crystal, system, functional, remark, net growth per cycle (GPC) of Ru at 100 °C [atoms/nm²], net growth per cycle (GPC) of Ru at 200 °C [atoms/nm²]
"thermal Ru ALD (precursor: Ru(DMPD)2, reactant gas: NH3, substrate: Ru(10-11))", "doses: 10 Pa for 2 s then 100 Pa for 10 s, with 5 s purges, dmpd: 2,4-dimethylpentadienyl", a mean-field microkinetic model on optB88-vdW//rev-vdW-DF2 (worse than guessing on published processes), "this model missed its lab check; the model has no sink for the precursor's carbon, so any that stays limits growth; no growth of Ru, with solid C favoured; that may be false, as this functional puts deposition too far uphill", 0.00, 0.00